HSE06 predicts that ZnAl4P4S (space group P3m1) has a V/N of 20.5 Å^3/atom.

r²SCAN gives NbMo2Al (space group P4122) a net magnetization of 0.00 μ_B/atom.

r2SCAN+U predicts that the FeCrO3 (0001) surface (space group R3c) (remark: may be polar) has a γ_surf of 1.72 J m-2.

r2SCAN+rVV10 predicts that Si2TeS3 (space group P21) has an E_f of -0.56 eV/atom.

HSE06 predicts that Th3P4-type titanium(IV) nitride (space group I-43d) has a V/N of 9.0 Å^3/atom.

r2SCAN+rVV10 gives the (10-2) surface of Ca9Zr5Sn4N18 (space group C2/m) a γ_surf of 1.20 J m-2.

r²SCAN predicts that Ba2SrTe3 (space group Immm) has an E_f of -2.08 eV/atom.

isotropic Eliashberg theory in PBEsol predicts that ZrNbC2 (space group P-3m1) has a superconducting Tc within the isotropic approximation to Eliashberg theory of 4.9 K.